Calculated properties

| compound | symmetry | case | functional | refractive index n at 867 nm from the HSE06 band structure | optical birefringence at a wavelength of 867 nm based on the HSE06 electronic structure |
|---|---|---|---|---|---|
| Cd4BeTe5 | I-4 | wavelength: 867 | HSE06 | 2.72 | 0.014 |